Calculations on MoAu5P4 (P-1) with r2SCAN+rVV10 yield an average volume per atom of 16.7 Å³ per atom.

Calculations on CaNiSnN₂ (P2₁/m) with r2SCAN meta-GGA yield an average volume per atom of 12.7 Å³ per atom.

Calculations on SmBiMoO₅ (P1̄) with r2SCAN+rVV10 yield an average volume per atom of 15.3 Å³ per atom.

With r2SCAN meta-GGA, we obtain for Ga(CO₃)F (P2₁/c) an average volume per atom of 12.0 Å³ per atom.